{"compound": "AlN", "space_group": "P63mc", "system": "selenium on a nitrogen site at an I2-type (0001) stacking fault, in the q = +1 charge state", "method": "DFT-r2SCAN", "remark": "not checked against measurements", "dopant segregation energy at the site closest to the fault plane, taken from the side of the polar fault with the lower dopant energy, negative values meaning segregation is favored [eV]": -0.059}
{"compound": "shorted MIM structure with TiC(001) plates and a (001)-oriented P4mm BaTiO3 insulator", "system": "16 cation planes thick, ending in TiO2 below and BaO above, rock-salt TiC strained to fit the film, abrupt single-domain model", "method": "PBEsol on r²SCAN+rVV10 geometries", "remark": "not checked against measurements; the electrode is strained by up to 8.2%", "energy asymmetry between the polar states, E(P_up) − E(P_down) [J/m²]": 0.35}
{"compound": "p(2×2)-O/Ir(111) (0.25 ML, fcc hollow)", "system": "intact adsorbed SiF2, adsorbate coverage of 0.98 per nm²", "method": "r²SCAN on r²SCAN+rVV10 geometries", "remark": "a bond of the surface opens", "surface work function in the presence of the adsorbate [eV]": 6.40}
{"compound": "the gas-phase dissociative ionization e⁻ + CH2BrI → CH2Br⁺ + I + 2 e⁻", "method": "CCSD(T)//ωB97X-D3(BJ)", "reaction threshold energy from thermochemistry at 0 K [eV]": 10.66}
{"compound": "fcc Ir(111) / ~10 Å melt-quenched W2C / fcc Ir(111) junction", "system": "mean of 3 small samples, listed from the bottom up, close-packed rows parallel, the two leads aligned", "method": "DFT-r2SCAN", "remark": "this method missed its lab check; a learned potential made the glass", "rigid-separation work at the weakest cleavage plane [J/m²]": 4.16, "relaxed W_sep, weakest rigid-cut plane [J/m²]": 3.95}
{"compound": "InGaZnO4 in a low-density amorphous state at 5.53 g/cm³", "system": "Ga atom (bonded to 5 O; to 4 O without the defect; 3.28 Å from the defect) at an O vacancy (charge +2; the missing O was bonded to 2 Ga and 1 Zn; nearest metals Ga at 1.8 Å, Zn at 2.0 Å, Ga at 2.1 Å, Ga at 3.3 Å and Ga at 3.7 Å)", "method": "HSE06 on r²SCAN geometries", "remark": "such values missed their lab check; a learned potential made the glass", "quadrupole interaction constant C_Q of the ⁷¹Ga nucleus [MHz]": -17.5}
{"compound": "gas-phase reaction Ru(cyclo[CHCHCHCHN])(EtCp) + SiF(OSiH3)3 → Ru(EtCp)F + Si(OSiH3)3(cyclo[NCHCHCHCH])", "system": "second reactant: a molecular model of a fluoride; surface modeled: silica", "method": "collision-limit rate theory on PBE0-D3(BJ)//ωB97X-D3(BJ)", "remark": "not checked against measurements; no saddle was found, and the real rate may be far lower", "log10 of the upper-bound bimolecular rate constant in cm³/(molecule·s) at 100 °C (high-pressure limit)": -40.3, "log10 of the upper-bound bimolecular rate constant in cm³/(molecule·s) at 200 °C (high-pressure limit)": -33.5, "log10 of the upper-bound bimolecular rate constant in cm³/(molecule·s) at 300 °C (high-pressure limit)": -29.1, "log10 of the upper-bound bimolecular rate constant in cm³/(molecule·s) at 400 °C (high-pressure limit)": -26.0}
{"compound": "added oxygen atom in amorphous Ta4N", "system": "single cell, lowest-energy site, Ta neighbors at 2.02, 2.05, 2.09 and 2.14 Å", "method": "DFT-r2SCAN", "remark": "a most stable site has a host atom moved to another place, and a lower one may have been missed; a learned potential made the glass", "lowest of the three O vibrational frequencies with host atoms fixed [cm⁻¹]": 366, "second-highest of the three vibrational frequencies of O in the frozen host [cm⁻¹]": 463, "ω_max of the three O vibrational modes in the frozen-host approximation [cm⁻¹]": 645}